DFT results

| Compound | Symmetry | System | Theory | Remark | Result |
|---|---|---|---|---|---|
| MgY3Pd2CuAl2 | Amm2 | (010) surface, 6.2 Å film | HSE | - | density of states within about 0.2 eV of the Fermi energy 0.577 states/eV per atom |
| V2Pd5 intermetallic | C2/c, #15 | (110) surface plane, 8.7 Å film | GGA-PBEsol | - | density of states within about 0.2 eV of the Fermi energy 1.091 states/eV per atom; spin polarisation of the electronic states near the Fermi level 7.04 %; highest spin moment of any atom 1.216 μ_B |
| vanadium indium aluminum carbide V4InAlC2 | P-6m2, #187 | (11-20) surface plane, 5.9 Å film | HSE | - | density of states within about 0.2 eV of the Fermi energy 0.312 states/eV per atom |
| Co5Ni2 | C2/m | (001) surface, 5.4 Å film | GGA-PBEsol | - | density of states within about 0.2 eV of the Fermi energy 1.217 states/eV per atom; spin polarisation of the electronic states near the Fermi level -75.10 %; highest spin moment of any atom 1.986 μ_B |
| InCu3Au4Sn4 | C2/m | (100) surface, 19.9 Å film | r²SCAN | - | density of states within about 0.2 eV of the Fermi energy 0.315 states/eV per atom |
| Co3Pt5 intermetallic | P4/mmm, #123 | - | GGA-PBEsol | - | density of states within about 0.2 eV of the Fermi energy 0.976 states/eV per atom; spin polarisation of the electronic states near the Fermi level -53.13 %; Hill-averaged shear modulus G_H 118.3 GPa; polycrystalline Young's modulus (Hill) 308.3 GPa; stiffness matrix element C11 480.5 GPa; stiffness matrix element C12 123.0 GPa |
| TaIr | - | (101) film, about 11 Å thick ({210} on the underlying cubic axes), with Pd for the outermost Ir | GGA-PBEsol | - | density of states within about 0.2 eV of the Fermi energy 0.859 states/eV per atom |
| VRuCoGa intermetallic | F-43m, #216 | (110) surface plane, 4.1 Å film | r²SCAN | doubtful | density of states within about 0.2 eV of the Fermi energy 0.650 states/eV per atom; spin polarisation of the electronic states near the Fermi level -37.81 %; highest spin moment of any atom 1.326 μ_B |
| TiTaNbRh intermetallic | P4mm, #99 | (110) surface plane, 6.7 Å film | r²SCAN | - | density of states within about 0.2 eV of the Fermi energy 1.298 states/eV per atom |
| BaSr8Ca4 intermetallic | I4/m, #87 | (100) surface plane, 7.4 Å film | r²SCAN | - | density of states within about 0.2 eV of the Fermi energy 1.286 states/eV per atom |
| Y2CuAs2 | - | (11-20) film, about 8 Å thick (on the ordered crystal's own axes) | LDA | - | density of states within about 0.2 eV of the Fermi energy 0.573 states/eV per atom |
| lanthanum ruthenium iridium boride LaRuIrB2 | I-4m2, #119 | - | r2SCAN+SOC | - | density of states within about 0.2 eV of the Fermi energy 0.250 states/eV per atom |
| Mg2Rh intermetallic | Cmcm, #63 | (010) surface plane, 13.6 Å film | r²SCAN | - | density of states within about 0.2 eV of the Fermi energy 0.296 states/eV per atom |
| Nb3B4 | Immm | (100) surface, 7.8 Å film | MS0 | - | density of states within about 0.2 eV of the Fermi energy 0.273 states/eV per atom |
| RhCu3Ga3 intermetallic | P6_3/m, #176 | (0001) surface plane, 6.2 Å film | GGA-PBEsol | doubtful | density of states within about 0.2 eV of the Fermi energy 0.351 states/eV per atom |
| Ca2Au2Cu intermetallic | Immm, #71 | - | r²SCAN | - | density of states within about 0.2 eV of the Fermi energy 0.385 states/eV per atom |
| uranium bismuth telluride UBiTe | P4/nmm, #129 | (100) surface plane, 4.3 Å film | PBEsol+D4 | - | density of states within about 0.2 eV of the Fermi energy 2.600 states/eV per atom; spin polarisation of the electronic states near the Fermi level 94.96 %; highest spin moment of any atom 2.484 μ_B |
| PbNbF6 | Fm-3m | - | r2SCAN+SOC | doubtful: a missing or small moment may come from starting with too little spin, or none | density of states within about 0.2 eV of the Fermi energy 1.281 states/eV per atom |
| scandium zirconium selenide ScZrSe | P4/nmm, #129 | - | WC | - | density of states within about 0.2 eV of the Fermi energy 0.912 states/eV per atom |
| IrPTe | - | (100) surface slab, about 10 Å thick (on the ordered crystal's own axes), with Se for the outermost Te | optB86b-vdW | - | density of states within about 0.2 eV of the Fermi energy 0.459 states/eV per atom |
| Ag5Al3 | C2/m | (100) surface, 9.2 Å film | HSE | - | density of states within about 0.2 eV of the Fermi energy 0.278 states/eV per atom |
| Nb5Cr intermetallic | Cmmm, #65 | (010) surface plane, 20.0 Å film | r2SCAN+rVV10 | - | density of states within about 0.2 eV of the Fermi energy 1.173 states/eV per atom |
| Ba2Rh intermetallic | P-3m1, #164 | (10-10) surface plane, 15.4 Å film | GGA-PBEsol | - | density of states within about 0.2 eV of the Fermi energy 0.746 states/eV per atom |
| AuAsTe | C2/m | - | r2SCAN+D3(BJ) | - | density of states within about 0.2 eV of the Fermi energy 0.250 states/eV per atom |
| nickel zinc oxide Ni4ZnO5 | - | (001) surface slab, about 7 Å thick ({110} on the underlying cubic axes), with Co for the outermost Ni | GGA-PBEsol | - | density of states within about 0.2 eV of the Fermi energy 1.018 states/eV per atom; spin polarisation of the electronic states near the Fermi level -64.42 %; highest spin moment of any atom 2.271 μ_B |
| MoCoNi2 intermetallic | I4/mmm, #139 | - | r²SCAN | - | density of states within about 0.2 eV of the Fermi energy 0.988 states/eV per atom; mean Fermi velocity ⟨v_F⟩ 2.488 10⁵ m/s |
| ordered Hf0.75Ti0.25Te2 | R-3m, #166 | ultrathin sheet, 3 layers | MS-B86bl | doubtful | density of states within about 0.2 eV of the Fermi energy 0.234 states/eV per atom |
| titanium silicide Ti5Si | R32, #155 | (10-10) surface plane, 4.3 Å film | r²SCAN | - | density of states within about 0.2 eV of the Fermi energy 1.154 states/eV per atom |
| WIr intermetallic | - | (110) surface slab, about 8 Å thick ({100} on the underlying cubic axes) | mBEEF | - | density of states within about 0.2 eV of the Fermi energy 0.875 states/eV per atom |
| Au3GaSn | P21/m | (010) surface, 8.4 Å film | WC | - | density of states within about 0.2 eV of the Fermi energy 0.349 states/eV per atom |
| calcium manganese iron silicide CaMnFeSi2 | I-4m2, #119 | (100) surface plane, 7.7 Å film | v2-sregTM | - | density of states within about 0.2 eV of the Fermi energy 0.574 states/eV per atom; highest spin moment of any atom 3.200 μ_B |
| LaPtAuAl2 | - | (100) film, about 9 Å thick (on the ordered crystal's own axes), with Cd for the outermost Al | GGA-PBEsol | - | density of states within about 0.2 eV of the Fermi energy 0.661 states/eV per atom |